First-principles data

compound	case	theory	remark	result
non-crystalline Al2O3 with 7.2 surface OH groups per square nanometer	reaction O-H* + HfI4 → O-HfI3* + HI, 1.11 nm² cell	ωB97M-V//r2SCAN+rVV10	not checked against measurements; one patch of a glass that a learned potential made; other bonds change too; the slab has a lower form	ΔE_rxn (separated reactants → adsorbed products) -1.77 eV; reaction energy from the separated reactants to the separated products -1.24 eV; energy required to desorb the gaseous product 0.53 eV
reaction of adsorbed Zn(C2H5) with adsorbed MoF5 to form adsorbed Zn(C2H5)F and MoF4 on Mo(110)	-	rev-vdW-DF2	this method puts whole depositions too far uphill	reaction energy with each species adsorbed separately -0.21 eV
bare Co(0001)	reaction aniline → NHPh* + H* (by N-H scission), 0.84 nm² cell	optB88-vdW//r2SCAN+rVV10	not checked against measurements	ΔEr for forming the adsorbed products from the non-interacting reactants, with the surface annealed -1.65 eV
amorphous Si3N4 with 4.3×10¹⁴ cm⁻² NH2 and 4.3×10¹⁴ cm⁻² NH	reaction N-H* + WOCl4 → N-WCl4(OH)*, 1.16 nm² cell	rev-vdW-DF2//r2SCAN+rVV10	not checked against measurements; its edge-sharing tetrahedra may be unusually reactive; one patch of a glass that a learned potential made; other bonds change too; the slab has a lower form	ΔEr for forming the adsorbed products from the non-interacting reactants, with the surface annealed -1.37 eV
hydroxylated rutile SnO2(110) (4.7 terminal OH nm⁻², 4.7 bridging OH nm⁻²)	reaction O-Sn(NMe2)3* → O-SnH(NMe2)2* + MeN=CH2 (β-hydride elimination; following O-H* + Sn(NMe2)4 → O-Sn(NMe2)3* + HNMe2; the grafted Sn is bonded to one O and one OH of the surface), 1.29 nm² cell	rev-vdW-DF2//r2SCAN+rVV10	not checked against measurements; other bonds change too; sensitive to the slab's thickness	ΔE_rxn (separated products) 1.12 eV; ΔE_rxn (adsorbed products, before desorption) 0.60 eV; energy of desorption of the gaseous product 0.52 eV
H atom transfer from adsorbed CH2NH to the Si-terminated Mo5Si3(110) surface, leaving CH2N*	-	rev-vdW-DF2	not checked against measurements	reaction energy with each species adsorbed separately -0.08 eV
the reaction CH3CH2OH* → CH2CH2OH* + H* on Ru(0001)	-	r2SCAN+rVV10//rev-vdW-DF2	not checked against measurements	reaction energy with each species adsorbed separately -0.38 eV
Si(100)-(2×1) slab fully H-capped at the dimers, one H per dimer atom	etch step (*Si)2(*SiH)GeH + F2(g) → (*Si)2GeHF + *SiHF (F2 breaking the Ge-Si dimer bond; Ge in place of the reacting Si atom), 1.18 nm² cell	r2SCAN+rVV10	not checked against measurements	ΔE_rxn (separated reactants → product) -7.01 eV; best-site reaction energy, ΔEr, with the separated reactants as the zero of energy -7.17 eV
Si-rich a-SiN:H with 13 at.% H (Si52N56H16 model)	reaction Si-Si + H2O → Si-OH + H-Si of one molecule with one Si-Si bond, at one 2.58 Å bond picked as typical, with the attacked Si bonded to 3 N and 1 Si, and the leaving Si to 3 N and 1 Si at angles of 100°, 117° and 123° to the bond	PBE0-D3(BJ) on r2SCAN+rVV10 geometries	the same calculation in r2SCAN+rVV10 missed its lab check on reaction energies; the glass is a bond-switching model; other bonds change too	E(product) − E(empty glass) − E(free molecule) 0.22 eV
fluorinated β-Ga2O3 (010) surface with an F coverage of 11.6 nm⁻²	ligand transfer F* + CCl4 → Cl* + CFCl3, which hands Cl to a top Ga atom (originally bonded to 3 F and 2 O), 1.37 nm² cell	r2SCAN+rVV10	not checked against measurements; the ligand ends on another atom; the surface is metastable, as it has a lower form	reaction energy from the separated reactants to the separated products -0.59 eV
reaction Si(CH3)(OC(CH3)(CHC(CH3)(O)))* → acac* + SiCH3* on Ni(111)	acac: acetylacetonate	optB88-vdW//rev-vdW-DF2	not checked against measurements	reaction energy with each species adsorbed separately 0.39 eV
reaction WO2Cl2* + Si* → WO2Cl* + SiCl* on Si-terminated tetragonal WSi2(112)	-	RPBE//rev-vdW-DF2	this method puts whole depositions too far uphill	reaction energy with each species adsorbed separately -0.48 eV
decomposition of surface-bound SiI2OCH3 to surface-bound CH3O and SiI2 on silicon-terminated NbSi2(10-12)	-	RPBE//rev-vdW-DF2	not checked against measurements; the surface itself rearranges	reaction energy with each species adsorbed separately -0.14 eV
the reaction Ir(CO)2* → Ir(CO)* + CO* on Si-terminated IrSi(011) (axes b < a < c)	-	rev-vdW-DF2	this method puts whole depositions too far uphill	reaction energy with each species adsorbed separately 0.51 eV
CCH2CH2C* dissociation to CCH2CHC* + H* at the (111) surface of iridium	-	r2SCAN+rVV10//rev-vdW-DF2	not checked against measurements	reaction energy with each species adsorbed separately 0.16 eV
splitting of surface-bound SiClF2 into surface-bound SiF2 and one chlorine adatom on the silicon/titanium-terminated (131) face of C54 TiSi2 (a-axis shortest, c-axis longest)	-	r2SCAN+rVV10//rev-vdW-DF2	not checked against measurements	reaction energy with each species adsorbed separately -0.50 eV
amorphous InGaZnO4 with 6.9 OH per nm²	reaction [C4H9S]* + HfCl4 → Cl* + [C4H9S]HfCl3 at a full inhibitor layer of butanethiol (bound by BuSH + OH* → C4H9S* + H2O; 5.2 per nm²), less one molecule per cell,, 1.16 nm² cell	rev-vdW-DF2//r2SCAN+rVV10	not checked against measurements; one patch of a glass that a learned potential made; the slab has a lower form	reaction energy from the separated reactants to the separated products 0.61 eV
amorphous-phase Hf2Si2O5N2	reaction Si-O + HF → Si-F + H-O of one molecule with one Si-O bond, lowest found in a search over such bonds	rev-vdW-DF2 on r2SCAN+rVV10 geometries	the same calculation in r2SCAN+rVV10 missed its lab check on reaction energies; a learned potential made the glass; the search is unsure in glasses with a metal; the attacked bond doesn't fully break	E(product) − E(empty glass) − E(free molecule) -0.86 eV
ALD surface step Al(CH3CH(CH2)CH3)F2* → AlF2* + CH3CH(CH2)CH3* on the Al/Rh-terminated RhAl(110) slab	-	optB88-vdW//rev-vdW-DF2	this method puts whole depositions too far uphill	reaction energy with each species adsorbed separately 0.21 eV
the reaction Si2H6* → SiH3SiH2* + H* on Co/Si-terminated CoSi(100)	-	optB88-vdW//rev-vdW-DF2	not checked against measurements	reaction energy with each species adsorbed separately -0.39 eV
W(110) with 3.5 Cl per nm² on its terrace	etch step *WOCl + *Cl → WOCl2(g) (the W is an adatom, and takes Cl from the terrace), 1.13 nm² cell	rev-vdW-DF2//r2SCAN+rVV10	not checked against measurements; the open-shell product is less sure	reaction energy including product desorption 6.05 eV; ΔE_des of the gaseous product 4.98 eV; ΔE_des of the volatile product from its most stable adsorbed configuration located 5.29 eV
hydroxylated HfO2 (monoclinic) (-111), 2.3 terminal + 2.3 bridging OH/nm^2	reaction O-H* + SiH3(NSi2H6) → O-SiH3* + disilazane (first ligand exchange), 1.31 nm² cell	rev-vdW-DF2//r2SCAN+rVV10	not checked against measurements	best-site reaction energy including product desorption, from separated reactants to separated products (best of the sites found) -0.54 eV
the reaction Sc(CH3CH(CH2)CH3)I2* → ScI2* + CH3CH(CH2)CH3* on Al/Sc-terminated Al3Sc(111)	-	optB88-vdW//rev-vdW-DF2	this method puts whole depositions too far uphill	reaction energy with each species adsorbed separately 0.31 eV
scission of surface-bound RhH(PF3)2 into surface-bound RhH(PF3) and PF3 on Rh(111)	-	RPBE//rev-vdW-DF2	this method puts whole depositions too far uphill; a bond is so stretched that an adsorbate may be little more than its pieces; a ligand is bound by another atom than usual	reaction energy with each species adsorbed separately -0.08 eV